Simulation summary

formula; system; method; Y Bader charge (one atom, 4.9 Å from the defect center) [e]; Y Bader charge (one atom, 6.0 Å from the defect center) [e]
C-type yttrium sesquioxide; complex formed by substitutional Ge on the Y site and substitutional Ca on the Y site, charge state 0, at the Y site coordinated by 6 O at 2.25–2.33 Å; r2SCAN meta-GGA; 2.21; 2.20